| Formula | Symmetry | Case | Theory | Result |
|---|---|---|---|---|
| HfTiSn2Se2Te6 | P1 | - | r2SCAN+D3(BJ) | mean atomic volume 29.9 Å³ per atom |
| TaW3SSe7 | P3m1 | - | rev-vdW-DF2 | mean density of states in a window of roughly ±0.4 eV centred on EF 0.222 states/eV per atom |
| tetragonal Mn4VFeTi2N2 | I4/mmm, no. 139 | - | PET-OMat-S (machine-learned potential) | G_Hill 88.09 GPa; E_Hill 230.7 GPa; isotropic Poisson ratio (VRH) 0.309; vL (polycrystal) 6.865 km/s; aggregate shear-wave velocity VS 3.606 km/s; θD^el 539.2 K |
| AgAu4PbSn2 | Pmm2 | - | DFT-LDA | mean density of states in a window of roughly ±0.2 eV centred on EF 0.339 states/eV per atom |
| NaBa3Ta2O9 | P-3m1 | - | MACE-MPA-0 (machine-learned potential) | G_Hill 43.36 GPa; E_Hill 113.5 GPa; single-crystal elastic constant C11 171.1 GPa; single-crystal elastic constant C12 67.08 GPa; single-crystal elastic constant C13 61.82 GPa; single-crystal elastic constant C33 165.5 GPa |
| MoNb2C | Cmcm | on the lattice of MoCr2C | SG4 | computed band gap 0.00 eV |
| orthorhombic MoRu5 | Cmmm, no. 65 | - | WC | mean density of states in a window of roughly ±0.2 eV centred on EF 1.113 states/eV per atom |
| monoclinic C10H9BrClNO2 | P21, no. 4 | at 4 GPa | HSE06+D3 | computed Eg (direct) 4.739 eV; directionally averaged hole effective mass (harmonic mean) 2.785 m₀ |